DFT results

When a free-standing (0001) film of 6 cation layers cut from wurtzite (P63mc) GaN (2×2 cell, with 4 × (Cl⁻ added on the positive face and H⁺ added on the negative face) per 35 Å² cell) is calculated with r2SCAN+rVV10 (remark: not checked against measurements; the relaxation didn't fully converge; includes the effect of the field from its faces' net charge), the excess stress per surface in the direction of the 6.37 Å cell edge (positive values tensile) is -1.29 N/m, the excess stress per surface transverse to the 6.37 Å cell edge (positive values tensile) is -1.27 N/m and the magnitude of the excess stress σ_xy per face (x along the 6.37 Å cell edge) is 0.00 N/m.
We ran r2SCAN meta-GGA on a Zn atom (neighbours O at 1.95, 1.96 and 2.04 Å; H at 1.68 Å; nearest metal Zn at 2.97 Å; 1.68 Å from the defect) at an O vacancy holding two H (charge +2; as one H on metal and a hydroxyl; the missing O was bonded to 2 In and 2 Zn; nearest metals Zn at 1.8 Å, In at 2.4 Å, In at 2.4 Å, Zn at 2.8 Å and Zn at 3.6 Å) in amorphous In-Zn oxide (In:Zn = 1:5) (remark: not checked against measurements; a learned potential made the glass; without the cell's charged background, about 0.2 eV higher per unit of positive charge; with the core hole its sign may differ) and found that its initial-state zinc 1s core-electron binding energy minus its mean value in the film without defects is 0.45 eV and its initial-state contribution to the Zn 1s binding energy shift, referenced to the same atom with no defect present is 0.63 eV.
We ran r2SCAN meta-GGA on vacancy-mediated migration of gold in MoN in Pnma, #62 (substituting for Mo, with an Mo vacancy partner, cell setting b < c < a) (remark: this method missed its lab check; the perfect host can distort, which makes this less sure; a structure wasn't relaxed in its final electronic state) and found that its diffusion activation energy at constant vacancy concentration is 2.07 eV.
When a Be_{B}-C_{B} pair in cubic BN (lowest-energy configuration for each charge state) is calculated with DD-r2SCAN (remark: the pair may not be bound; not checked against measurements), the E(2−/0) - E_VBM is 6.17 eV, the pressure dependence of the (0/-2) level above E_V, d(E_T − E_V)/dP is 17 meV/GPa and the linear pressure coefficient of E_CBM − ε(0/-2) is -14 meV/GPa.